DFT results

HSE06 run on alpha-Al2O3, Ni dopant on an Al site (Ni_Al), charge -1, spin 1, about C3 symmetry, nucleus: Al with 6 O at 1.89 to 1.94 Å, 2.62 Å from the atom with the most spin (remark: the isotropic part lacks core polarization) finished: ²⁷Al principal hyperfine constant Aii (smallest in magnitude) = 0.52 MHz, intermediate-magnitude principal value of the ²⁷Al hyperfine tensor = -2.44 MHz, ²⁷Al principal hyperfine constant Aii (largest in magnitude) = -2.44 MHz
HSE06 run on GaN, Li–Al defect pair (Li_Ga–Al_Ga), charge -1, spin 1/2, about C1 symmetry, nucleus: Al with 4 N at 1.83 to 1.92 Å, part of the defect, 3.87 Å from the atom with the most spin (remark: the isotropic part lacks core polarization) finished: ²⁷Al principal hyperfine constant Aii (smallest in magnitude) = -0.48 MHz, intermediate-magnitude principal value of the ²⁷Al hyperfine tensor = -1.38 MHz, ²⁷Al principal hyperfine constant Aii (largest in magnitude) = -1.42 MHz
HSE06 run on AlN, vacancy–Ge defect pair (V_N–Ge_Al), charge -3, spin 1/2, about Cs symmetry, nucleus: Al with 4 N at 1.81 to 1.94 Å, 3.27 Å from the atom with the most spin, mean of 2 alike (remark: the isotropic part lacks core polarization) finished: ²⁷Al principal hyperfine constant Aii (smallest in magnitude) = -4.07 MHz, intermediate-magnitude principal value of the ²⁷Al hyperfine tensor = -4.56 MHz, ²⁷Al principal hyperfine constant Aii (largest in magnitude) = -4.90 MHz
HSE06 run on ordered Hf0.5Zr0.5O2 (space group Pc, #7), N–Al defect pair (N_O–Al_Zr), polar orthorhombic phase, Hf and Zr in alternate (001) planes, charge -1, spin 1/2, on the O site with 1 Hf and 2 Zr at a mean 2.11 Å, about C1 symmetry, nucleus: Al with 5 O at 1.92 to 2.06 Å and 1 N at 1.97 Å, part of the defect, 1.97 Å from the atom with the most spin (remark: the isotropic part lacks core polarization) finished: ²⁷Al principal hyperfine constant Aii (smallest in magnitude) = -34.8 MHz, intermediate-magnitude principal value of the ²⁷Al hyperfine tensor = -37.3 MHz, ²⁷Al principal hyperfine constant Aii (largest in magnitude) = -37.6 MHz